Calculated properties

1. bare (100)-oriented TiC surface, ordered monolayer of the carboxylic acid C13H26O2 (R-COOH → RCOO* + ½ H2, R = dodecyl): r2SCAN+rVV10 on rev-vdW-DF2 geometries (remark: not checked against measurements; a small difference, which magnifies errors) differential reaction energy per molecule from 3.57 to 4.29 molecules/nm² (negative = favorable) -2.0 eV, differential reaction energy per molecule from 4.29 to 5.36 molecules/nm² (negative = favorable) -1.6 eV